* monoclinic InGaZnO4 (P2/m, monoclinic), Sn–vacancy defect pair (Sn_{Ga}–Va_{Zn}), with its cations ordered, net spin 1 μB at charge +2 and 0 μB at charge +1: DD-r2SCAN + one-dimensional multiphonon theory with HSE06 coupling (remark: one charge is never the lowest (negative U); other routes probably dominate; such values missed their lab check badly, and real capture can be far faster) direct multiphonon electron capture cross-section at 300 K, charge state +2 1.6e-15 cm²
* sapphire (Al2O3), F–vacancy defect pair (F_{O}–Va_{O}), net spin 0 μB at charge +1 and 1 μB at charge 0, in a metastable form at charge +1: DD-r2SCAN + one-dimensional multiphonon theory with HSE06 coupling (remark: from an extrapolated curve; such values missed their lab check badly, and real capture can be far faster) direct multiphonon electron capture cross-section at 300 K, charge state +1 1.4e-14 cm²
* zinc blende InP (F-43m, cubic), Mo replacing In (Mo_{In}), net spin 2 μB at charge +1 and 1 μB at charge 0: DD-r2SCAN + one-dimensional multiphonon theory with HSE06 coupling (remark: other routes probably dominate; such values missed their lab check badly, and real capture can be far faster) direct multiphonon electron capture cross-section at 300 K, charge state +1 2.8e-21 cm²
* HfZrO4 (Pc, monoclinic), La replacing Zr (La_{Zr}), net spin 1 μB at charge 0 and 0 μB at charge -1: HSE06 + one-dimensional multiphonon theory (remark: the same atoms are lower as another defect; the host also self-traps holes; from an extrapolated curve; near or past the s-wave limit, so it only shows fast capture; such values missed their lab check badly, and real capture can be far faster) direct multiphonon-emission cross section for valence-band hole capture at 300 K, q = -1 7.8e-14 cm², direct multiphonon-emission cross section for valence-band hole capture at 150 K, q = -1 1.4e-13 cm², direct multiphonon-emission cross section for valence-band hole capture at 450 K, q = -1 5.6e-14 cm², hole capture coefficient C_p at 300 K by direct multiphonon capture, initial charge state -1 5.8e-07 cm³/s, local Arrhenius activation energy of the cross-section for capturing a hole at charge -1, near 300 K -0.02 eV
* wurtzite AlN (P63mc, hexagonal), B–H defect pair (B_{Al}–H_{i}), net spin 0 μB at charge +1 and 1 μB at charge 0: DD-r2SCAN + one-dimensional multiphonon theory with HSE06 coupling (remark: one charge is never the lowest (negative U); other routes probably dominate; such values missed their lab check badly, and real capture can be far faster) direct multiphonon electron capture cross-section at 300 K, charge state +1 3.5e-17 cm²
* 4H-SiC, O–vacancy defect pair (O_{C}–Va_{C}), on the hexagonal site of C and the quasi-cubic site of C, net spin 0 μB at charge +2 and 1 μB at charge +1: HISS + one-dimensional multiphonon theory with HSE06 coupling (remark: such values missed their lab check badly, and real capture can be far faster) direct multiphonon-emission cross section for valence-band hole capture at 300 K, q = +1 8.6e-21 cm²
* alpha-quartz SiO2, Ge–vacancy defect pair (Ge_{Si}–Va_{O}), net spin 1 μB at charge +1 and 0 μB at charge 0, in a metastable form at charge +1: r2SCAN + one-dimensional multiphonon theory with HSE06 coupling (remark: one charge is never the lowest (negative U); from an extrapolated curve; such values missed their lab check badly, and real capture can be far faster) direct multiphonon-emission cross section for valence-band hole capture at 300 K, q = 0 5.1e-19 cm²
* zinc blende SiGe, Au replacing Si (Au_{Si}), an ordered alloy, net spin 0 μB at charge -1 and 1 μB at charge -2: HISS + one-dimensional multiphonon theory with HSE06 coupling (remark: the spin is unsure; the same atoms are lower as another defect; such values missed their lab check badly, and real capture can be far faster) direct multiphonon electron capture cross-section at 300 K, charge state -1 1.9e-17 cm²
* wurtzite GaN, As–B defect pair (As_{N}–B_{Ga}), net spin 1 μB at charge +1 and 0 μB at charge 0: r2SCAN + one-dimensional multiphonon theory with HSE06 coupling (remark: from an extrapolated curve; near or past the s-wave limit, so it only shows fast capture; such values missed their lab check badly, and real capture can be far faster) direct multiphonon-emission cross section for valence-band hole capture at 300 K, q = 0 3.5e-14 cm²
* diamond cubic Si, B–Si defect pair (B_{Si}–Si_{i}), net spin 0 μB at charge +1 and 1 μB at charge 0: r2SCAN + one-dimensional multiphonon theory with HSE06 coupling (remark: one charge is never the lowest (negative U); from an extrapolated curve; other routes probably dominate; such values missed their lab check badly, and real capture can be far faster) direct multiphonon electron capture cross-section at 300 K, charge state +1 4.4e-16 cm²
* beta-Ga2O3 (C2/m, monoclinic), Ca–vacancy defect pair (Ca_{Ga}–Va_{O}), on the O site with 3 Ga neighbours at a mean 1.91 Å and the Ga site with 6 O neighbours at a mean 2.00 Å, net spin 1 μB at charge +2 and 0 μB at charge +1, in a metastable form at charge +2: HISS + one-dimensional multiphonon theory with HSE06 coupling (remark: the host also self-traps holes; the repulsion is overstated; such values missed their lab check badly, and real capture can be far faster) direct multiphonon-emission cross section for valence-band hole capture at 300 K, q = +1 1.2e-19 cm²
* monoclinic ZrO2 (P21/c, monoclinic), N replacing O (N_{O}), on the O site with 3 Zr neighbours at a mean 2.09 Å, net spin 1 μB at charge 0 and 0 μB at charge -1, in a metastable form at charge -1: DD-r2SCAN + one-dimensional multiphonon theory with HSE06 coupling (remark: one charge is never the lowest (negative U); the host also self-traps holes; from an extrapolated curve; other routes probably dominate; such values missed their lab check badly, and real capture can be far faster) direct multiphonon-emission cross section for valence-band hole capture at 300 K, q = -1 6.8e-17 cm²
* diamond-cubic Ge (Fd-3m, cubic), C–C defect pair (C_{Ge}–C_{Ge}), net spin 1 μB at charge -1 and 0 μB at charge -2: HSE06 + one-dimensional multiphonon theory (remark: the spin is unsure; the pair isn't bound at some charges; from an extrapolated curve; other routes probably dominate; such values missed their lab check badly, and real capture can be far faster) direct multiphonon-emission cross section for valence-band hole capture at 300 K, q = -2 9e-21 cm², direct multiphonon-emission cross section for valence-band hole capture at 150 K, q = -2 9.7e-23 cm², direct multiphonon-emission cross section for valence-band hole capture at 450 K, q = -2 2.1e-19 cm², hole capture coefficient C_p at 300 K by direct multiphonon capture, initial charge state -2 1.7e-13 cm³/s, local Arrhenius activation energy of the cross-section for capturing a hole at charge -2, near 300 K 0.20 eV
* zinc-blende CdTe (F-43m), Tc on Cd's site, net spin 4 μB at charge +1 and 5 μB at charge 0: HSE06 + one-dimensional multiphonon theory (remark: the spin is unsure; from an extrapolated curve; near or past the s-wave limit, so it only shows fast capture; such values missed their lab check badly, and real capture can be far faster) direct multiphonon-emission cross section for valence-band hole capture at 300 K, q = 0 8e-14 cm², direct multiphonon-emission cross section for valence-band hole capture at 150 K, q = 0 1.4e-13 cm², direct multiphonon-emission cross section for valence-band hole capture at 450 K, q = 0 5.6e-14 cm², hole capture coefficient C_p at 300 K by direct multiphonon capture, initial charge state 0 1.1e-06 cm³/s, local Arrhenius activation energy of the cross-section for capturing a hole at charge 0, near 300 K -0.02 eV
* anatase TiO2, Cr replacing Ti (Cr_{Ti}), net spin 2 μB at charge 0 and 3 μB at charge -1: HISS + one-dimensional multiphonon theory with HSE06 coupling (remark: the carrier changes its orbital on the way; the host also self-traps holes; from an extrapolated curve; other routes probably dominate; such values missed their lab check badly, and real capture can be far faster) direct multiphonon-emission cross section for valence-band hole capture at 300 K, q = -1 9.5e-18 cm²
* cubic GaAs, Au replacing Ga (Au_{Ga}), net spin 3 μB at charge +1 and 2 μB at charge 0: HSE06 + one-dimensional multiphonon theory (remark: the spin is unsure; one charge would lose its carrier to a band; such values missed their lab check badly, and real capture can be far faster) direct multiphonon-emission cross section for valence-band hole capture at 300 K, q = 0 8.5e-16 cm², direct multiphonon-emission cross section for valence-band hole capture at 150 K, q = 0 2.2e-16 cm², direct multiphonon-emission cross section for valence-band hole capture at 450 K, q = 0 1.2e-15 cm², hole capture coefficient C_p at 300 K by direct multiphonon capture, initial charge state 0 1.3e-08 cm³/s, local Arrhenius activation energy of the cross-section for capturing a hole at charge 0, near 300 K 0.03 eV
* monoclinic HfO2, Fe interstitial defect (Fe_{i}), net spin 3 μB at charge +1 and 2 μB at charge 0: HSE06 + one-dimensional multiphonon theory (remark: a lower electronic state was found; the carrier changes its orbital on the way; a real capture probably passes through an excited state; one vibration describes it poorly; from an extrapolated curve; near or past the s-wave limit, so it only shows fast capture; such values missed their lab check badly, and real capture can be far faster) direct multiphonon electron capture cross-section at 300 K, charge state +1 5.3e-14 cm², direct multiphonon electron capture cross-section at 150 K, charge state +1 7.7e-14 cm², direct multiphonon electron capture cross-section at 450 K, charge state +1 4e-14 cm², nonradiative electron capture coefficient at 300 K, direct multiphonon emission, for a center initially in charge state +1 4.9e-07 cm³/s, apparent activation energy for thermally activated electron capture, from σ_n(T) near 300 K, capture at charge +1 -0.02 eV
* B4 ZnO, N–vacancy defect pair (N_{O}–Va_{Zn}), net spin 2 μB at charge -1 and 1 μB at charge -2: DD-r2SCAN + one-dimensional multiphonon theory with HSE06 coupling (remark: one charge is never the lowest (negative U); such values missed their lab check badly, and real capture can be far faster) direct multiphonon electron capture cross-section at 300 K, charge state -1 1.6e-18 cm²
* zinc blende AlAs (F-43m, cubic), vacant Al site (Va_{Al}), net spin 3 μB at charge 0 and 2 μB at charge -1: HISS + one-dimensional multiphonon theory with HSE06 coupling (remark: the spin is unsure; the carrier changes its orbital on the way; from an extrapolated curve; other routes probably dominate; such values missed their lab check badly, and real capture can be far faster) direct multiphonon electron capture cross-section at 300 K, charge state 0 1.5e-24 cm², direct multiphonon-emission cross section for valence-band hole capture at 300 K, q = -1 5.5e-20 cm²
* zinc-blende GaP (F-43m), Cu on Ga's site, net spin 1 μB at charge -1 and 0 μB at charge -2: HISS + one-dimensional multiphonon theory with HSE06 coupling (remark: from an extrapolated curve; other routes probably dominate; such values missed their lab check badly, and real capture can be far faster) direct multiphonon-emission cross section for valence-band hole capture at 300 K, q = -2 1.9e-23 cm²
* diamond (C), substitutional Se (Se_{C}), net spin 0 μB at charge 0 and 1 μB at charge -1, in a metastable form at charge 0: DD-r2SCAN + one-dimensional multiphonon theory with HSE06 coupling (remark: such values missed their lab check badly, and real capture can be far faster) direct multiphonon electron capture cross-section at 300 K, charge state 0 6.3e-15 cm²
* β-Si3N4 (P63/m), Mg on Si's site next to interstitial H, net spin 1 μB at charge 0 and 0 μB at charge -1, in a metastable form at charge -1: r2SCAN + one-dimensional multiphonon theory with HSE06 coupling (remark: from an extrapolated curve; near or past the s-wave limit, so it only shows fast capture; such values missed their lab check badly, and real capture can be far faster) direct multiphonon-emission cross section for valence-band hole capture at 300 K, q = -1 1.2e-13 cm²
* rhombohedral AlLaO₃ (#167), Bi at the Al position, net spin 0 μB at charge +2 and 1 μB at charge +1: HSE06 + one-dimensional multiphonon theory (remark: one charge is never the lowest (negative U); such values missed their lab check badly, and real capture can be far faster) direct multiphonon-emission cross section for valence-band hole capture at 300 K, q = +1 1.7e-22 cm², direct multiphonon-emission cross section for valence-band hole capture at 150 K, q = +1 2.1e-23 cm², direct multiphonon-emission cross section for valence-band hole capture at 450 K, q = +1 1.4e-21 cm², hole capture coefficient C_p at 300 K by direct multiphonon capture, initial charge state +1 1.3e-15 cm³/s, local Arrhenius activation energy of the cross-section for capturing a hole at charge +1, near 300 K 0.11 eV
* tetragonal SrTiO3 (I4/mcm), Os on Ti's site, net spin 1 μB at charge +3 and 2 μB at charge +2: DD-r2SCAN + one-dimensional multiphonon theory with HSE06 coupling (remark: the carrier changes its orbital on the way; depends on the cell's size; may include a distortion of the host itself; from an extrapolated curve; other routes probably dominate; such values missed their lab check badly, and real capture can be far faster) direct multiphonon electron capture cross-section at 300 K, charge state +3 2.2e-22 cm²